Computed values

rhombohedral cesium hexabromotungstate(V) (R-3m) (biaxial ε_∥ = +4.5%, (0001) plane) was studied in LDA, where its density of states N(E) averaged over approximately E_F ± 0.2 eV equals 1.120 states/eV per atom, its energy difference ΔE with respect to the unstrained lattice equals 18.36 meV/atom and its half-trace of the in-plane stress tensor (compression negative) equals 1.824 GPa.

Within r²SCAN-L, orthorhombic Sc3InO (Pmmm) is found to have a density of states N(E) averaged over approximately E_F ± 0.2 eV of 0.587 states/eV per atom.

TaNO (C2/m) (-2.4% biaxial strain in the (100) plane) was studied in PBEsol, where its ε(0) equals 32.3.

ZnWO4 (P2/c) (-2.4% uniaxial strain along [001]) was studied in r²SCAN+D3(BJ), where its average ε_∞ equals 4.861 and its long-wavelength index of refraction (isotropic average) equals 2.205. When unstrained ZnWO4 (P2/c) is measured, the refractive index is 2.19 (single crystal, at 633 nm).

orthorhombic Hf2AlSi2 (Immm) was studied in MACE-MPA-0 (machine-learned potential), where its minimum optical phonon frequency ω_min at the Γ point (imaginary modes negative) equals 69.28 cm-1.

orthorhombic lead(II) oxide (Pmn21) (at the lattice parameters of SnO) was studied in r²SCAN+rVV10, where its calculated energy band gap equals 2.00 eV. Experimentally, unstrained PbO (phase not stated) has a band gap of 2.8 eV.

Within AM05, Na2LuScSeS3 (Pm) (remark: doubtful) is found to have an effective mass of electrons of 0.62 m_0.

monoclinic Cu2Al2SO3 (Pm) was studied in r²SCAN, where its average distance from O to its 4 nearest neighbors equals 1.958 Å and its average distance from S to its 4 nearest neighbors equals 2.334 Å.

Within SG4, Ca2Zn2SiGa (P-6m2) is found to have a density of states N(E) averaged over approximately E_F ± 0.2 eV of 0.440 states/eV per atom.

Within r²SCAN+rVV10, orthorhombic Ca3In2Ge (Cmmm) is found to have an atomic volume of 26.3 Å3/atom.

orthorhombic Au6LiAg (Cmmm) was studied in PET-OMat-S (machine-learned potential), where its B_0 equals 109 GPa.

NbMoSe3Te (P3m1) was studied in PBEsol+DMFT, where its largest screened d-shell local moment in the paramagnetic phase equals 0.290 μ_B, its largest equal-time local magnetic moment of any d shell equals 1.778 μ_B and its ratio of the quasiparticle effective mass to the band mass equals 1.158.

Within BLYP, monoclinic CrRh2Pt (C2/m) is found to have a density of states N(E) averaged over approximately E_F ± 0.4 eV of 1.120 states/eV per atom, a spin polarisation in the vicinity of the Fermi level of 40.15 % and a largest on-site spin moment of 2.151 μ_B.

Ta2Si (P-3m1) was studied in r²SCAN+rVV10, where its density of states N(E) averaged over approximately E_F ± 0.2 eV equals 0.359 states/eV per atom and its mean Fermi velocity ⟨v_F⟩ equals 5.136 10⁵ m/s.

cubic SrAg5 (F-43m) (P = 2 GPa) was studied in PBEsol (remark: without LO-TO splitting), where its maximum zone-center phonon frequency (no LO-TO splitting) equals 243 cm-1.

monoclinic Ba2SbNbO6 (C2/m) was studied in PBEsol, where its ΔH_f equals -2.53 eV atom⁻¹.

Within HSE06+D3(BJ), Sc2CCl2 (R-3m) is found to have a largest normal-mode wavenumber at the simulation cell's Brillouin-zone center of 630.7 cm-1.

Within HSE06, tetragonal MgGa2GeN4 (I-42m) (uniaxial strain ∥ [001]: -1%) is found to have an average lateral strain of 0.374 %.

Ga2S3 (I41md) was studied in DD-r²SCANH, where its calculated minimum direct energy gap equals 4.493 eV. As measured, Ga2S3 (Cc) has a band gap of 3.2 eV.

rhombohedral Rb2InBiI6 (R3) (P = 3 GPa) was studied in HSE06, where its calculated energy band gap equals 1.29 eV.

Within r²SCAN+D3(BJ), monoclinic TiSn3Se8 (P2/m) (uniaxial strain ∥ [100]: +3.6%) is found to have an atomic volume of 25.6 Å3/atom.

trigonal SrSbBiO6 (P312) (uniaxial strain ∥ [11-20]: +3%) was studied in PBEsol, where its minimum optical phonon frequency ω_min at the Γ point (imaginary modes negative) equals 105.2 cm-1, its average ε_∞ equals 4.104 and its long-wavelength index of refraction (isotropic average) equals 2.026.

orthorhombic MgHgS2 (Pmn21) was studied in r²SCAN (remark: doubtful), where its directionally averaged hole effective mass (harmonic mean) equals 0.685 m_0.

low quartz (silica) (strained +4.5% in shear between [1-100] and [0001]) was studied in r²SCAN+D3(BJ), where its energy difference ΔE with respect to the unstrained lattice equals 4.957 meV/atom and its tangential stress equals 2.876 GPa.